Calculated properties

* gas-phase conversion of TiBr3F to TiBr2F2 via protonolysis by HF with release of HBr: r2SCAN-D4//ωB97X-D3(BJ) (remark: the same calculation in ωB97M-V missed its lab check on activation energies) enthalpic barrier at 298 K from infinitely separated reactants along the singlet reaction path 13.3 kJ/mol
* homogeneous gas reaction Ga(C2H5)3 + O → Ga(CH3CH)(C2H5)2 + OH (abstraction by O): ωB97M-V//ωB97X-D3(BJ) (remark: this method missed its lab check on activation energies; the saddle lies below the separated products) 298 K activation enthalpy for the triplet channel measured from the separated-reactant asymptote -93.6 kJ/mol
* the gas-phase protolysis HfFI3 + HF → HfF2I2 + HI: r2SCAN-D4//ωB97X-D3(BJ) (remark: the same calculation in ωB97M-V missed its lab check on activation energies) enthalpic barrier at 298 K from infinitely separated reactants along the singlet reaction path -16.6 kJ/mol
* gas-phase oxygen transfer Rh(hfac)(CO) + N2O → RhO(hfac)(CO) + N2, hfac: hexafluoroacetylacetonate: PW6B95-D3(BJ)//ωB97X-D3(BJ) (remark: the same calculation in ωB97M-V missed its lab check on activation energies; a far lower saddle may exist) enthalpic barrier at 298 K from infinitely separated reactants along the singlet reaction path 61.3 kJ/mol
* vapor-phase conversion of Ru(CO)4 into RuHF(CO)4 via HF oxidative addition: CCSD(T)//ωB97X-D3(BJ) (remark: the same calculation in ωB97M-V missed its lab check on activation energies; its basis overbinds saddles with such heavy atoms, so the barrier is probably too low) enthalpic barrier at 298 K from infinitely separated reactants along the singlet reaction path 74.3 kJ/mol
* the gas-phase protolysis InHCl2 + H2 → InH2Cl + HCl: ωB97M-V//ωB97X-D3(BJ) (remark: this method missed its lab check on activation energies) enthalpic barrier at 298 K from infinitely separated reactants along the singlet reaction path 126.4 kJ/mol
* gas-phase conversion of Ga(CH3)2(OH) to Ga(CH3)(OH)2 via protonolysis by H2O with release of CH4: CCSD(T)//ωB97X-D3(BJ) (remark: the same calculation in ωB97M-V missed its lab check on activation energies; its basis overbinds saddles with such heavy atoms, so the barrier is probably too low) enthalpic barrier at 298 K from infinitely separated reactants along the singlet reaction path 57.2 kJ/mol
* gas-phase reaction Ru(dmpd)2 + C6H5OH → Ru(OC6H5)(dmpd) + Hdmpd, second reactant: a molecular model of a phenolic hydroxyl; surface modeled: an oxidised carbon mask, or a resist; Hdmpd: 2,4-dimethyl-1,3-pentadiene, dmpd: 2,4-dimethylpentadienyl: PBE0-D3(BJ)//ωB97X-D3(BJ) (remark: not checked against measurements; the saddle lies below the separated products; part of the path wasn't followed, so the barrier may be higher) enthalpic barrier at 298 K from infinitely separated reactants along the singlet reaction path 51.0 kJ/mol
* gas-phase reaction Hf(MeCp)2(CH3)2 + Si(NH2)4 → Hf(MeCp)(CH3)2(NH2) + Si(NH2)3(cyclo[C(CH3)CHCHCHCH]), second reactant: a molecular model of an amino group; surface modeled: silicon nitride: PBE0-D3(BJ)//ωB97X-D3(BJ) (remark: not checked against measurements; another of the model's groups binds in the highest saddle, which may lie too low) enthalpic barrier at 298 K from infinitely separated reactants along the singlet reaction path 164.2 kJ/mol
* homogeneous gas reaction in which VOCl3 and SiH(CH3)3 swap ligands to yield VH(O)Cl2 and SiCl(CH3)3: r2SCAN-D4//ωB97X-D3(BJ) (remark: not checked against measurements) enthalpic barrier at 298 K from infinitely separated reactants along the singlet reaction path 71.1 kJ/mol
* homogeneous gas reaction in which Al(CH3)2Cl and SiCl(CH3)3 swap ligands to yield Al(CH3)Cl2 and Si(CH3)4: PBE0-D3(BJ)//ωB97X-D3(BJ) (remark: not checked against measurements) enthalpic barrier at 298 K from infinitely separated reactants along the singlet reaction path 76.5 kJ/mol
* homogeneous gas reaction in which SiH2ClCH3 and BH3 swap ligands to yield SiH3Cl and BH2CH3: PW6B95-D3(BJ)//ωB97X-D3(BJ) (remark: not checked against measurements) enthalpic barrier at 298 K from infinitely separated reactants along the singlet reaction path 39.9 kJ/mol
* gas-phase abstraction step [Ir(EtCp)(CO)2] + NH2 → [Ir(cyclo[C(CHCH3)CHCHCHCH])(CO)2] + NH3: PW6B95-D3(BJ)//ωB97X-D3(BJ) (remark: the same calculation in ωB97M-V missed its lab check on activation energies) ΔH‡(298 K) relative to separated reactants on the doublet surface 10.0 kJ/mol
* homogeneous gas reaction in which GeH4 and SiCl4 swap ligands to yield GeH3Cl and SiHCl3: PBE0-D3(BJ)//ωB97X-D3(BJ) (remark: not checked against measurements) enthalpic barrier at 298 K from infinitely separated reactants along the singlet reaction path 184.8 kJ/mol
* the gas-phase oxidative addition Rh(CH2CHCH2)(CO)2 + CH3OH → RhH(CH2CHCH2)(CH3O)(CO)2: r2SCAN-D4//ωB97X-D3(BJ) (remark: the same calculation in ωB97M-V missed its lab check on activation energies) enthalpic barrier at 298 K from infinitely separated reactants along the singlet reaction path 133.4 kJ/mol
* homogeneous gas reaction in which Ga(C2H5)3 and GeH4 swap ligands to yield GaH(C2H5)2 and GeH3CH2CH3: r2SCAN-D4//ωB97X-D3(BJ) (remark: not checked against measurements) enthalpic barrier at 298 K from infinitely separated reactants along the singlet reaction path 110.2 kJ/mol
* homogeneous gas reaction in which TiH2F2 and SiH4 swap ligands to yield TiH3F and SiH3F: PW6B95-D3(BJ)//ωB97X-D3(BJ) (remark: not checked against measurements; the saddle lies below the separated products) enthalpic barrier at 298 K from infinitely separated reactants along the singlet reaction path 78.9 kJ/mol
* gas-phase conversion of MoO2I2 to MoO2(OOH)I via protonolysis by H2O2 with release of HI: ωB97M-V//ωB97X-D3(BJ) (remark: this method missed its lab check on activation energies) enthalpic barrier at 298 K from infinitely separated reactants along the singlet reaction path 41.1 kJ/mol
* the gas-phase protolysis ReF6 + HI → ReF5I + HF: PW6B95-D3(BJ)//ωB97X-D3(BJ) (remark: the same calculation in ωB97M-V missed its lab check on activation energies; strong spin-orbit coupling is left out) ΔH‡(298 K) relative to separated reactants on the doublet surface 104.2 kJ/mol
* vapor-phase conversion of Ni(CO)3 into NiH(SH)(CO)3 via H2S oxidative addition: r2SCAN-D4//ωB97X-D3(BJ) (remark: the same calculation in ωB97M-V missed its lab check on activation energies) enthalpic barrier at 298 K from infinitely separated reactants along the singlet reaction path 83.3 kJ/mol
* gas-phase protolysis Mo(N(CH3)2)4 + (CH3)2NNH2 → Mo(CH3N(CH3)NH)(N(CH3)2)3 + HN(CH3)2: PW6B95-D3(BJ)//ωB97X-D3(BJ) (remark: the same calculation in ωB97M-V missed its lab check on activation energies; part of the path wasn't followed, so the barrier may be higher) enthalpic barrier at 298 K from infinitely separated reactants along the singlet reaction path 61.2 kJ/mol
* the gas-phase protolysis Ru(CH3)Cp(CO)2 + N2H4 → Ru(NH2NH)(CH3)(CO)2 + CpH: r2SCAN-D4//ωB97X-D3(BJ) (remark: the same calculation in ωB97M-V missed its lab check on activation energies; the saddle lies below the separated products) enthalpic barrier at 298 K from infinitely separated reactants along the singlet reaction path 63.6 kJ/mol
* gas-phase reaction of Al(CH3)2Cl with (CH3)3CNH2 to form Al((CH3)3CNH)(CH3)Cl by proton transfer and CH4 elimination: ωB97M-V//ωB97X-D3(BJ) (remark: this method missed its lab check on activation energies) enthalpic barrier at 298 K from infinitely separated reactants along the singlet reaction path 12.2 kJ/mol
* gas-phase protolysis NbH3Cp2 + HCOOH → NbH3(HCOO)Cp + CpH: PBE0-D3(BJ)//ωB97X-D3(BJ) (remark: the same calculation in ωB97M-V missed its lab check on activation energies; part of the path wasn't followed, so the barrier may be higher) enthalpic barrier at 298 K from infinitely separated reactants along the singlet reaction path 151.1 kJ/mol